{"formula": "tetragonal CaMgRh₂N₂", "sg": "P4/mmm", "xc": "MS-PBEl", "remark": "doubtful: the cell and its end members may not have kept one structure", "energy of mixing ΔE_mix (reference states: CaRhN and MgRhN, both in space group P4/mmm) [meV per atom]": 96.60}